Simulation summary

cubic B1 Fe2 Pd6 in Fm-3m
functional: r²SCAN
shear modulus: 57 GPa
Young's modulus: 154 GPa

hexagonal TiAs (titanium arsenide) in P6<sub>3</sub>/mmc
functional: r²SCAN
shear modulus: 80 GPa
Young's modulus: 197 GPa

monoclinic Mg12 Ni23 O36 V1 in Cm
functional: r2SCAN+U
bulk modulus: 196 GPa

CsBa4Si5 in Pmmn
functional: r2SCAN+rVV10
volume: 35.8 Å³ per atom